Simulation summary

We ran DFT (r2SCAN) on Li3GdI6 in C2/m, monoclinic (remark: the magnetic order is undecided) and found that its magnetic moment is 0.70 μ_B/atom.